Computed values

- Bi2Nb3S6 (P63/mcm, #193): r2SCAN+rVV10 density 5.95 g/cc, decomposition energy (negative if stable) -30 meV atom⁻¹, cohesive energy 5.06 eV/atom, density of states at the Fermi level 0.34 per eV per atom
- thallium(I) sulfide (R3, #146): r2SCAN+rVV10 density 8.46 g/cc, decomposition energy (negative if stable) -85 meV atom⁻¹, cohesive energy 3.01 eV/atom [lab value: density = 8.39 g/cm³ (carlinite); Tl2S (R-3): cohesive energy = 2.52 eV per atom (heats of formation)]
- Mg2CdWO6 (R3): r2SCAN density 6.45 g/cc, decomposition energy (negative if stable) 27 meV atom⁻¹, cohesive energy 5.36 eV/atom
- Cu2InBSe4 (I-4, #82): PBEsol density 5.86 g/cc, decomposition energy (negative if stable) 44 meV atom⁻¹
- InGaTe (P3m1, #156): r2SCAN density 6.28 g/cc, decomposition energy (negative if stable) 134 meV atom⁻¹, cohesive energy 2.69 eV/atom, density of states at the Fermi level 0.29 per eV per atom
- RbNa2Au3Bi2 (R-3m, #166): r2SCAN+rVV10 density 8.63 g/cc, decomposition energy (negative if stable) 12 meV atom⁻¹, cohesive energy 2.81 eV/atom
- Co2MnSe4 (C2/m, #12): r2SCAN+rVV10 density 6.52 g/cc, decomposition energy (negative if stable) 40 meV atom⁻¹, cohesive energy 3.94 eV/atom, density of states at the Fermi level 0.20 per eV per atom
- Ti2TaPt5 (P4/mmm, #123): r2SCAN density 16.80 g/cc, decomposition energy (negative if stable) 90 meV atom⁻¹, cohesive energy 6.57 eV/atom, density of states at the Fermi level 0.47 per eV per atom
- TiV2O6 (Cm, #8): r2SCAN+U+rVV10 density 4.19 g/cc, decomposition energy (negative if stable) 101 meV atom⁻¹
- Cd2Si2AsP3 (P-4, #81): r2SCAN+rVV10 density 4.30 g/cc, decomposition energy (negative if stable) 5 meV atom⁻¹, cohesive energy 3.50 eV/atom
- NaTa3N5 (Cmcm): r2SCAN density 9.98 g/cc, decomposition energy (negative if stable) 42 meV atom⁻¹, cohesive energy 6.60 eV/atom, density of states at the Fermi level 0.26 per eV per atom
- β-lithium gallate: r2SCAN+rVV10 density 4.25 g/cc, decomposition energy (negative if stable) -75 meV atom⁻¹, cohesive energy 4.84 eV/atom [lab value: density = 4.19 g/cm³ (orthorhombic, class 2mm)]
- RuSi15N32 (R-3, #148): r2SCAN density 4.51 g/cc, decomposition energy (negative if stable) 421 meV atom⁻¹, cohesive energy 5.30 eV/atom
- Pu2Ir3Ga (R-3m, #166): r2SCAN density 17.47 g/cc, decomposition energy (negative if stable) -28 meV atom⁻¹, cohesive energy 5.89 eV/atom, density of states at the Fermi level 1.30 per eV per atom
- Sr3NiZn2 (Pnma): r2SCAN+rVV10 density 4.33 g/cc, decomposition energy (negative if stable) 40 meV atom⁻¹, cohesive energy 2.47 eV/atom, density of states at the Fermi level 0.57 per eV per atom
- HgTeI (C2/m, #12): r2SCAN+rVV10 density 6.85 g/cc, decomposition energy (negative if stable) 21 meV atom⁻¹, cohesive energy 1.80 eV/atom
- AgTe2 (C2/m): r2SCAN+rVV10 density 7.38 g/cc, decomposition energy (negative if stable) 46 meV atom⁻¹, cohesive energy 2.72 eV/atom, density of states at the Fermi level 0.44 per eV per atom
- Lu24Cu7WO48 (P1): r2SCAN+U density 9.44 g/cc, decomposition energy (negative if stable) 100 meV atom⁻¹
- Ca7ZnF16 (Fm-3m, #225), non-spin-polarized: PBE0 density 3.41 g/cc
- diniobium carbide (P-3m1, #164): rev-vdW-DF2 density 7.81 g/cc, decomposition energy (negative if stable) 16 meV atom⁻¹, density of states at the Fermi level 0.41 per eV per atom [lab value: density = 7.85 g/cm³ (Mo2C type, x-ray)]
- TiNi3Al2 (P-3m1, #164): PBEsol density 6.32 g/cc, decomposition energy (negative if stable) 11 meV atom⁻¹, density of states at the Fermi level 0.59 per eV per atom
- HfCrB4 (Pbam, #55): r2SCAN density 8.52 g/cc, decomposition energy (negative if stable) 24 meV atom⁻¹, cohesive energy 6.46 eV/atom, density of states at the Fermi level 0.27 per eV per atom
- ZnInAsTe (R3m, #160): r2SCAN+rVV10 density 5.64 g/cc, decomposition energy (negative if stable) 10 meV atom⁻¹, cohesive energy 2.91 eV/atom
- CdZn2O3 (Cc, #9): r2SCAN density 6.13 g/cc, decomposition energy (negative if stable) 46 meV atom⁻¹, cohesive energy 3.53 eV/atom